Simulation summary

InGaZnO₄ in the amorphous phase, In atom (neighbours O at 2.03, 2.08, 2.11 and 2.21 Å; nearest metal Ga at 2.95 Å; 2.33 Å from the defect) at an O vacancy (charge +1; the missing O was bonded to 1 In and 2 Ga; nearest metals Ga at 2.2 Å, In at 2.3 Å, Ga at 2.9 Å, In at 2.9 Å and Zn at 3.6 Å)
functional: r2SCAN meta-GGA
remark: not checked against measurements; a learned potential made the glass; this method's Ga and In couplings were 30 to 70% too small in two measured radicals; the isotropic part lacks core polarization; this form is never the stable one in HSE06
isotropic hyperfine interaction with the indium-115 nucleus: 1739 MHz
principal value of A(¹¹⁵In) with the smallest magnitude: 1671 MHz
middle eigenvalue of the In-115 hyperfine matrix (ordered by magnitude): 1684 MHz
¹¹⁵In hyperfine coupling tensor principal component (largest in magnitude): 1861 MHz

amorphous In-Ga-Zn oxide (In:Ga:Zn = 1:2:1), In atom (neighbours O at 2.09, 2.12, 2.16, 2.18, 2.19 and 2.21 Å; nearest metal Ga at 2.92 Å; 3.28 Å from the defect) at interstitial H (charge 0; as H on metal; nearest metals Zn at 1.8 Å, Ga at 2.2 Å, In at 3.2 Å, In at 3.3 Å and Ga at 3.3 Å)
functional: r2SCAN meta-GGA
remark: a learned potential made the glass; the structure isn't a minimum in HSE06; this method's Ga and In couplings were 30 to 70% too small in two measured radicals; the isotropic part lacks core polarization; this form is never the stable one in HSE06
isotropic hyperfine interaction with the indium-115 nucleus: -33.9 MHz
principal value of A(¹¹⁵In) with the smallest magnitude: -32.7 MHz
middle eigenvalue of the In-115 hyperfine matrix (ordered by magnitude): -34.0 MHz
¹¹⁵In hyperfine coupling tensor principal component (largest in magnitude): -35.0 MHz

amorphous In-Ga-Zn oxide (In:Ga:Zn = 3:1:1), In atom (neighbours O at 2.07, 2.14, 2.14, 2.21 and 2.27 Å; nearest metal Ga at 2.98 Å; 2.26 Å from the defect) at an O vacancy (charge +1; the missing O was bonded to 3 In and 1 Zn; nearest metals In at 2.1 Å, In at 2.3 Å, Zn at 2.6 Å, In at 2.7 Å and Zn at 2.9 Å)
functional: HSE06 on r2SCAN geometries
remark: not checked against measurements; a learned potential made the glass; it may ionize in a larger cell; this method's Ga and In couplings were 30 to 70% too small in two measured radicals; the isotropic part lacks core polarization; this form is never the stable one in HSE06
isotropic hyperfine interaction with the indium-115 nucleus: 1149 MHz
principal value of A(¹¹⁵In) with the smallest magnitude: 1125 MHz
middle eigenvalue of the In-115 hyperfine matrix (ordered by magnitude): 1127 MHz
¹¹⁵In hyperfine coupling tensor principal component (largest in magnitude): 1196 MHz

amorphous phase of In-Ga-Zn-O with 2:1:2 cation stoichiometry, In atom (neighbours O at 2.05, 2.13, 2.20 and 2.23 Å; nearest metal Zn at 2.82 Å; 2.13 Å from the defect) with the most spin in its sphere at an O vacancy holding one H (charge 0; as H on metal; the missing O was bonded to 2 In and 1 Zn; nearest metals Zn at 1.8 Å, In at 2.1 Å, In at 2.4 Å, Zn at 2.9 Å and Ga at 3.6 Å)
functional: HSE06 on r2SCAN geometries
remark: not checked against measurements; a learned potential made the glass; this method's Ga and In couplings were 30 to 70% too small in two measured radicals; the isotropic part lacks core polarization; this form is never the stable one in HSE06
isotropic hyperfine interaction with the indium-115 nucleus: 3212 MHz
principal value of A(¹¹⁵In) with the smallest magnitude: 3112 MHz
middle eigenvalue of the In-115 hyperfine matrix (ordered by magnitude): 3120 MHz
¹¹⁵In hyperfine coupling tensor principal component (largest in magnitude): 3404 MHz